DFT results

## tetragonal (P42/nmc) phase of Hf0.5Zr0.5O2 doped with Zn on 3.12% of cation sites, with 1.56% of the O sites vacant for charge compensation, clamped to the polar phase's (111) plane at -2% biaxial strain, in its own lowest orientation, one quasi-random Zr16Hf15ZnO63 cell
GGA-PBEsol results
remark: not checked against measurements; the tetragonal cell is distorted, and is tetragonal only on average
mean optical permittivity: 5.22

## (Zn, W) co-doped monoclinic ZrO2 (P21/c) with 3.12% Zn and 3.12% W on the cation sites, stress-free, one quasi-random Zr30ZnWO64 cell
HSE06 results
remark: not checked against measurements
mean optical permittivity: 4.55

## monoclinic P21/c HfO2 with 12.5% cation-site Sc doping and 3.12% of O sites vacant for charge compensation, stress-free, one quasi-random Hf28Sc4O62 cell
HSE06 results
remark: not checked against measurements
mean optical permittivity: 4.18

## monoclinic P21/c ZrO2 with 12.5% cation-site Al doping and 3.12% of O sites vacant for charge compensation, stress-free, one quasi-random Zr28Al4O62 cell
r2SCAN+rVV10 results
remark: not checked against measurements
mean optical permittivity: 4.67

## polar orthorhombic (Pca21) ZrO2 with Sc on 9.38% of the cation sites and V on 9.38% of the cation sites, stress-free, one quasi-random Zr26Sc3V3O64 cell
r2SCAN+rVV10 results
remark: not checked against measurements
mean optical permittivity: 5.28

## Hf0.5Zr0.5O2, tetragonal, S.G. P42/nmc, 6.25% of cation sites occupied by Si, clamped to the polar phase's (111) plane at +3% biaxial strain, in its own lowest orientation, one quasi-random Hf15Zr15Si2O64 cell
r²SCAN results
remark: not checked against measurements; the tetragonal cell is distorted, and is tetragonal only on average
mean optical permittivity: 4.72

## HfO2:Al (tetragonal P42/nmc, 6.25 cat.% Al, compensating V_O at 1.56% of O sites, dopants sequentially filling adjacent cation planes ⊥ polar-phase c axis), stress-free, Hf30Al2O63 cell
r²SCAN results
remark: not checked against measurements; the tetragonal cell is distorted, and is tetragonal only on average
mean optical permittivity: 4.60

## tetragonal (P42/nmc) phase of Hf0.5Zr0.5O2 doped with Y on 6.25% of cation sites, with 1.56% of the O sites vacant for charge compensation, clamped to the polar phase's (111) plane at +2% biaxial strain, in its own lowest orientation, one quasi-random Hf15Zr15Y2O63 cell
r2SCAN+rVV10 results
remark: not checked against measurements; the tetragonal cell is distorted, and is tetragonal only on average
mean optical permittivity: 4.82

## erbium-doped ZrO2 in the polar Pca2_1 phase, Er on 18.8% of cation sites with compensating V_O on 4.69% of O sites, stress-free, one quasi-random Zr26Er6O61 cell
r2SCAN+rVV10 results
remark: not checked against measurements; the polar phase is strongly distorted; a more distorted form of the stress-free polar phase is lower
mean optical permittivity: 4.81

## polar orthorhombic (Pca21) HfO2 with Eu on 12.5% of the cation sites and compensating vacancies on 3.12% of the O sites, stress-free, one quasi-random Hf28Eu4O62 cell
LDA results
remark: not checked against measurements
mean optical permittivity: 5.03

## (Mg, Mo)-codoped t-ZrO2 (P42/nmc) with dopants on 3.12% and 3.12% of cation sites, respectively, stress-free, one quasi-random Zr30MgMoO64 cell
r²SCAN results
remark: not checked against measurements
mean optical permittivity: 5.08

## (La, Nb) co-doped monoclinic ZrO2 (P21/c) with 6.25% La and 6.25% Nb on the cation sites, stress-free, one quasi-random Zr28La2Nb2O64 cell
r2SCAN+rVV10 results
remark: not checked against measurements
mean optical permittivity: 4.98

## polar orthorhombic ZrO2 whose cation sites are 12.5% Y and 6.25% Ti, with 3.12% of the O sites vacant to compensate, stress-free, one quasi-random Zr26Y4Ti2O62 cell
r²SCAN results
remark: not checked against measurements; the polar phase is strongly distorted
mean optical permittivity: 4.94

## boron-doped ZrO2 in the polar Pca2_1 phase, B on 6.25% of cation sites with compensating V_O on 1.56% of O sites, stress-free, one quasi-random Zr30B2O63 cell
GGA-PBEsol results
remark: not checked against measurements
mean optical permittivity: 5.33

## tetragonal (P42/nmc) HfO2 with Y on 12.5% of the cation sites and compensating vacancies on 3.12% of the O sites, with the dopants filling adjacent cation planes in turn, normal to the polar phase's a axis, stress-free, Hf28Y4O62 cell
GGA-PBEsol results
remark: not checked against measurements; the tetragonal cell is distorted, and is tetragonal only on average
mean optical permittivity: 5.01

## (Sc, Ta)-codoped t-Hf0.5Zr0.5O2 (P42/nmc) with dopants on 12.5% and 12.5% of cation sites, respectively, stress-free, one quasi-random Hf12Zr12Sc4Ta4O64 cell
r²SCAN results
remark: not checked against measurements; the tetragonal cell is distorted, and is tetragonal only on average
mean optical permittivity: 4.88

## tetragonal (P42/nmc) HfO2 with Ce on 12.5% of the cation sites, clamped to the polar phase's (001) plane at +2% biaxial strain, in its own lowest orientation, one quasi-random Hf28Ce4O64 cell
LDA results
remark: not checked against measurements; the tetragonal cell is distorted, and is tetragonal only on average
mean optical permittivity: 5.25

## HfO2 in the monoclinic P21/c phase with cation-site fractions of 12.5% Y and 6.25% Ce and a compensating O-site vacancy fraction of 3.12%, stress-free, one quasi-random Hf26Y4Ce2O62 cell
r2SCAN+rVV10 results
remark: not checked against measurements
mean optical permittivity: 4.56

## tetragonal (P42/nmc) phase of ZrO2 doped with Sr on 6.25% of cation sites, with 3.12% of the O sites vacant for charge compensation, clamped to the polar phase's (001) plane at -2% biaxial strain, in its own lowest orientation, one quasi-random Zr30Sr2O62 cell
r²SCAN results
remark: not checked against measurements
mean optical permittivity: 4.97

## (Ga, Nb)-codoped t-ZrO2 (P42/nmc) with dopants on 12.5% and 12.5% of cation sites, respectively, stress-free, one quasi-random Zr24Ga4Nb4O64 cell
r²SCAN results
remark: not checked against measurements; the tetragonal cell is distorted, and is tetragonal only on average; the cell is held, and may deform if free
mean optical permittivity: 5.06

## polar orthorhombic (Pca21) Hf0.5Zr0.5O2 with Gd on 6.25% of the cation sites and Ta on 6.25% of the cation sites, stress-free, one quasi-random Hf14Zr14Gd2Ta2O64 cell
LDA results
remark: not checked against measurements
mean optical permittivity: 5.36

## tetragonal (P42/nmc) phase of HfO2 doped with Ba on 3.12% of cation sites, with 1.56% of the O sites vacant for charge compensation, clamped to the polar phase's (001) plane at -2% biaxial strain, in its own lowest orientation, one quasi-random Hf31BaO63 cell
GGA-PBEsol results
remark: not checked against measurements; the tetragonal cell is distorted, and is tetragonal only on average
mean optical permittivity: 5.16

## tetragonal polymorph of HfO2 (P42/nmc), clamped to the polar phase's (101) plane at -1% biaxial strain, in its own lowest orientation
LDA results
remark: not checked against measurements
mean optical permittivity: 5.22

## polar orthorhombic (Pca21) HfO2 with Al on 6.25% of the cation sites, Y on 6.25% of the cation sites and compensating vacancies on 3.12% of the O sites, stress-free, one quasi-random Hf28Al2Y2O62 cell
r²SCAN results
remark: not checked against measurements; the polar phase is strongly distorted; the cell is held, and may deform if free
mean optical permittivity: 4.54

## polar orthorhombic (Pca21) ZrO2 with Mo on 12.5% of the cation sites and compensating vacancies on 6.25% of the cation sites, stress-free, one quasi-random Zr26Mo4O64 cell
LDA results
remark: not checked against measurements
mean optical permittivity: 5.73

## tetragonal (P42/nmc) phase of HfO2 doped with Mg on 6.25% of cation sites, with 3.12% of the O sites vacant for charge compensation, clamped to the polar phase's (111) plane at 0% biaxial strain, in its own lowest orientation, one quasi-random Hf30Mg2O62 cell
r²SCAN results
remark: not checked against measurements; the tetragonal cell is distorted, and is tetragonal only on average
mean optical permittivity: 4.59

## tetragonal (P42/nmc) HfO2 with Y on 6.25% of the cation sites and compensating vacancies on 1.56% of the O sites, stress-free, one quasi-random Hf30Y2O63 cell
r2SCAN+rVV10 results
remark: not checked against measurements
mean optical permittivity: 4.72

## polar orthorhombic (Pca21) HfO2 with Y on 12.5% of the cation sites, Ti on 6.25% of the cation sites and compensating vacancies on 3.12% of the O sites, stress-free, one quasi-random Hf26Y4Ti2O62 cell
LDA results
remark: not checked against measurements; the polar phase is strongly distorted
mean optical permittivity: 5.13

## (Ge, Ti) co-doped monoclinic ZrO2 (P21/c) with 3.12% Ge and 3.12% Ti on the cation sites, stress-free, one quasi-random Zr30GeTiO64 cell
r²SCAN results
remark: not checked against measurements
mean optical permittivity: 4.88

## cation–anion codoped Pca2₁ Hf0.5Zr0.5O2 (Ga on 6.25% of cation sites, F on 3.12% of anion sites), stress-free, one quasi-random Hf15Zr15Ga2O62F2 cell
r²SCAN results
remark: not checked against measurements
mean optical permittivity: 4.76

## N-doped monoclinic Hf0.5Zr0.5O2 (P21/c) with N on 6.25% of anion sites and charge-compensating vacancies on 3.12% of O sites, stress-free, one quasi-random Hf16Zr16O58N4 cell
GGA-PBEsol results
remark: not checked against measurements
mean optical permittivity: 5.27

## tetragonal (P42/nmc) phase of HfO2 doped with B on 6.25% of cation sites, with 1.56% of the O sites vacant for charge compensation, stress-free, one quasi-random Hf30B2O63 cell
r2SCAN+rVV10 results
remark: not checked against measurements; the tetragonal cell is distorted, and is tetragonal only on average
mean optical permittivity: 4.60